Simulation summary

With optB88-vdW//rev-vdW-DF2, we obtain for PF3 adsorbed on Ir(111) precovered with 5.0 P per nm² (1.61 nm² cell) (remark: the same calculation in rev-vdW-DF2 missed its lab check on clean surfaces; the surface itself rearranges; the layer rearranges into a higher form than its reference, and a lower one may exist; the clean surface's cell may differ in width) an E_ads − E_ads(clean surface), positive if weaker of 0.54 eV.
With RPBE//rev-vdW-DF2, we obtain for Ru(tmm) adsorbed on Ru(0001) precovered with 11.8 O per nm² (1.02 nm² cell, tmm: trimethylenemethane) (remark: the same calculation in rev-vdW-DF2 missed its lab check on clean surfaces; it binds differently on the clean surface) an E_ads − E_ads(clean surface), positive if weaker of 0.86 eV.
With r²SCAN+rVV10//rev-vdW-DF2, we obtain for AlH3(N(CH3)3) adsorbed on Al/Ni-terminated NiAl(110) precovered with 3.7 (Cp) per nm² (lateral cell area: 1.64 nm²) (remark: the same calculation in rev-vdW-DF2 missed its lab check on clean surfaces; the clean surface's cell may differ in width) an E_ads − E_ads(clean surface), positive if weaker of 1.18 eV.
With RPBE//rev-vdW-DF2, we obtain for C6H6 on Rh(111) with 7.9 preadsorbed CO per nm² (lateral cell area: 1.01 nm²) (remark: the same calculation in rev-vdW-DF2 missed its lab check on clean surfaces; an adsorbed state may be short-lived) an E_ads − E_ads(clean surface), positive if weaker of 1.60 eV.